r²SCAN run on baddeleyite-type hafnium(IV) oxide, (Ta_Hf–Ba_Hf) defect complex, net magnetization 1 μB (q = 0), 0 μB (q = -1), metastable geometry for q = -1 (remark: one charge is never the lowest (negative U); the host also self-traps holes; from an extrapolated curve; such barriers missed their lab check, and real ones can be far lower) finished: ΔE_b for hole capture, q = -1 (classical, from potential energy curves along the configuration coordinate) = 0.01 eV, Marcus barrier for valence-band hole capture by the -1 charge state = 0.04 eV